DFT results

Q: What does r2SCAN+rVV10 give for a ZrSeS<sub>2</sub>(102) slab (space group No. 11) (terminated by a half layer of S, with a half layer of S, Zr, a half layer of S, Se, Se, a half layer of S and Zr beneath)?
A: The surface energy per unit area is 0.38 J/m².

Q: What does r2SCAN give for the (20-1) surface of Cr5S8 (space group C2/m) (ending in half a plane of Cr over 3 S)?
A: The surface energy per unit area is 0.64 J/m².

Task: estimate the r2SCAN+rVV10 result for a V<sub>2</sub>P<sub>4</sub>S<sub>13</sub>(10-1) slab (space group No. 2) (terminated by 7 S, with 2 S beneath).
Answer: surface energy per unit area 0.10 J/m²

Q: What does r2SCAN give for a BaIrO<sub>2</sub>(010) slab (space group No. 63) (Ba-terminated, with 2 O beneath)?
A: The surface energy per unit area is 0.65 J/m².